With r2SCAN meta-GGA, we obtain for Zr3PtRhPdAlIn2 (Pm) an E_form of -0.9 eV per atom.

Calculations on fluorite-type PtIn2 with PET-OMat-S (machine-learned potential) yield an E_form of -0.5 eV per atom.

With r2SCAN+SOC, we obtain for SrCaPt6Ga4 (P6/mmm, #191) an E_form of -0.9 eV per atom.

Calculations on ordered W1.5Mo0.5Cr (P4/mmm, #123) with HSE06 hybrid DFT (remark: doubtful: it includes the strain energy of another functional's geometry) yield an E_form of 0.3 eV per atom.